Calculated properties

rutile germanium oxide, W replacing Ge, in its lowest form at each charge / DD-r2SCAN (remark: not checked against measurements) / V_rel (q = +2, EF = VBM) 6.9 Å³ / relaxation volume in charge state +2 with the Fermi level at the conduction band minimum 23.6 Å³ / dE_f/dε_∥ ((001) biaxial strain, tension positive, charge state +2, EF = E_VBM) -145 meV/% / ∂E_form/∂ε for [100] uniaxial loading with free lateral relaxation, tensile strain positive, charge +2, Fermi energy at the VBM -38 meV/%
elemental tantalum (Ta) (space group Im3̄m), substitutional Ir / r2SCAN meta-GGA / ΔV_rel, 216-site supercell -5.8 Å³ / shortest defect–Ta distance 2.82 angstrom / Bader net charge of the iridium atom forming the defect -1.98 e
elemental silicon-I, Al-F pair (Al_Si–Fᵢ), in its lowest form at each charge / DD-r2SCAN / defect relaxation volume for q = 0 17.3 Å³ / formation energy sensitivity to equibiaxial tensile strain in the (001) plane for the defect with charge 0, ∂E_form/∂ε -135 meV/% / minimum ∂E_form/∂ε over orientations, uniaxial tension along [110] with lateral relaxation, charge state 0 -96 meV/% / strain derivative of the defect formation energy for uniaxial stress along [110] (tensile strain positive), charge state 0, maximum over defect orientations -30 meV/%
monoclinic hafnium dioxide (space group P2₁/c), Ni replacing Hf, in its lowest form at each charge / r2SCAN meta-GGA (remark: the spin is unsure; not checked against measurements) / V_rel (q = -1, EF = VBM) -1.2 Å³ / relaxation volume in charge state -1 with the Fermi level at the conduction band minimum -2.1 Å³
hafnium zirconate (HfZrO₄) (space group Pc), Br interstitial, an ordered alloy, in the lowest form on its migration path / HSE06 hybrid DFT (remark: a rival form or path lies close; not checked against measurements) / V_rel (q = +1, EF = VBM) 19.0 Å³ / relaxation volume in charge state +1 with the Fermi level at the conduction band minimum 20.8 Å³
beta-Ga2O3 (space group C2/m), Tc on Ga's site, in its lowest form at each charge / r2SCAN meta-GGA (remark: not checked against measurements) / V_rel (q = +1, EF = VBM) 3.8 Å³ / relaxation volume in charge state +1 with the Fermi level at the conduction band minimum 11.0 Å³
wurtzite gallium mononitride, N-N pair (Nᵢ–Nᵢ), in its lowest form at each charge / HSE06 hybrid DFT (remark: not checked against measurements) / V_rel (q = +2, EF = VBM) 21.0 Å³ / relaxation volume in charge state +2 with the Fermi level at the conduction band minimum 33.2 Å³ / dE_f/dε_∥ ((001) biaxial strain, tension positive, charge state +2, EF = E_VBM) -623 meV/% / lowest slope of formation energy vs. tensile strain among defect orientations, uniaxial stress along [100], charge +2, Fermi level at the valence band maximum -278 meV/% / maximum strain derivative of the defect formation energy over orientations, uniaxial tension along [100], charge state +2, Fermi level at the VBM -79 meV/%
BN (space group F-43m), O on N's site next to a vacancy of B, in its lowest form at each charge / HSE06 hybrid DFT (remark: not checked against measurements) / V_rel (q = -2, EF = VBM) 2.0 Å³ / relaxation volume in charge state -2 with the Fermi level at the conduction band minimum 1.0 Å³ / dE_f/dε_∥ ((001) biaxial strain, tension positive, charge state -2, EF = E_VBM) -80 meV/% / lowest slope of formation energy vs. tensile strain among defect orientations, uniaxial stress along [110], charge -2, Fermi level at the valence band maximum -46 meV/% / maximum strain derivative of the defect formation energy over orientations, uniaxial tension along [110], charge state -2, Fermi level at the VBM -35 meV/%
pentatitanium trisilicide (Ti₅Si₃) (space group P6₃/mcm), O interstitial / r2SCAN meta-GGA / ΔV_rel, 192-site supercell -2.8 Å³ / shortest defect–Ti distance 2.19 angstrom
4H-SiC (space group P63mc), F on C's site, in its lowest form at each charge / HSE06 hybrid DFT (remark: not checked against measurements) / defect relaxation volume for q = 0 6.1 Å³ / formation energy sensitivity to equibiaxial tensile strain in the (001) plane for the defect with charge 0, ∂E_form/∂ε -36 meV/% / minimum ∂E_form/∂ε over orientations, uniaxial tension along [100] with lateral relaxation, charge state 0 -74 meV/% / strain derivative of the defect formation energy for uniaxial stress along [100] (tensile strain positive), charge state 0, maximum over defect orientations 106 meV/%
beta-trisilicon tetranitride, Mg replacing Si, in its lowest form at each charge / DD-r2SCAN (remark: not checked against measurements) / V_rel (q = -1, EF = VBM) 9.8 Å³ / relaxation volume in charge state -1 with the Fermi level at the conduction band minimum 7.6 Å³
sinoite (disilicon dinitride oxide), Ti replacing Si, in its lowest form at each charge / DD-r2SCAN (remark: not checked against measurements) / defect relaxation volume for q = 0 8.4 Å³ / formation energy sensitivity to equibiaxial tensile strain in the (001) plane for the defect with charge 0, ∂E_form/∂ε -146 meV/% / strain coefficient of the formation energy for uniaxial stress along [100], tension positive, charge state q = 0 -75 meV/%
B4 zinc monoxide, Co replacing Zn, in its lowest form at each charge / DD-r2SCAN (remark: not checked against measurements) / V_rel (q = +1, EF = VBM) 1.1 Å³ / relaxation volume in charge state +1 with the Fermi level at the conduction band minimum 3.5 Å³ / dE_f/dε_∥ ((001) biaxial strain, tension positive, charge state +1, EF = E_VBM) -28 meV/% / lowest slope of formation energy vs. tensile strain among defect orientations, uniaxial stress along [100], charge +1, Fermi level at the valence band maximum -11 meV/% / maximum strain derivative of the defect formation energy over orientations, uniaxial tension along [100], charge state +1, Fermi level at the VBM -1 meV/%
wolfram (W) (space group Im3̄m), substitutional Ir / DFT (PBEsol) (remark: this method missed its lab check) / V_rel -1.3 Å³ / rate of change of formation energy with (110) in-plane biaxial tensile strain 31 meV/% / strain derivative of the defect formation energy under uniaxial tension along [100] 12 meV/%
ruthenium monosilicide (RuSi) (space group Pm3̄m), Cl interstitial, most stable site, Cl next to 2 Si and 4 Ru / r2SCAN meta-GGA (remark: rough, from a coarse k-mesh) / V_rel 28.5 Å³
B2 ruthenium monoaluminide, Sc replacing Ru / r2SCAN meta-GGA (remark: not checked against measurements) / V_rel 8.9 Å³ / rate of change of formation energy with (001) in-plane biaxial tensile strain -132 meV/% / strain derivative of the defect formation energy under uniaxial tension along [100] -45 meV/%